| Compound | Space group | System | Theory | Lattice thermal conductivity (a) [W/(m K)] | Lattice thermal conductivity (b) [W/(m K)] | Lattice thermal conductivity (c) [W/(m K)] |
|---|---|---|---|---|---|---|
| Ba2 O5 Sc2 | Ima2, #46 | at a temperature of 600 K | r2SCAN | 1.6 | 1.7 | 2.2 |